DFT results

Compound  Space group  Case  Method  Remark  Result
Mo₃N  P6̄m2, hexagonal  -  r²SCAN  -  lowest zone-centre optic mode frequency (negative when imaginary) -44.02 cm^-1
TaLi₃Se₃S  Cm, monoclinic  -  r²SCAN  -  V/N 24.3 Å³/atom
Au₂Pt  Cmcm, orthorhombic  -  PBEsol  -  V/N 16.3 Å³/atom
Rb₄H₂ClBr  P2/m, monoclinic  at 6 GPa  HSE06  -  lowest zone-centre optic mode frequency (negative when imaginary) 31.68 cm^-1
ZnCa₂O₂I₂  C2/m, monoclinic  -  PBEsol+D3(BJ)  doubtful: it relaxed to a cell whose proportions differ from the given one's by over 8%  V/N 20.5 Å³/atom
CoHfGe₂  P4/nmm, tetragonal  +1.5% biaxial strain in the (110) plane  LDA  -  electronic DOS in a window of about ±0.2 eV centered on the Fermi energy 0.526 states/eV per atom
NaRhTe2  P-3m1  -  r²SCAN  -  ΔE_f -0.71 eV per atom
Ag₃FrS₂  P3̄m1, trigonal  -  PBEsol  -  lowest zone-centre optic mode frequency (negative when imaginary) 39.77 cm^-1; direction-averaged optical dielectric constant 4.923; mean long-wavelength refractive index 2.219; birefringence n_∥ − n_⊥ relative to the optic axis -0.406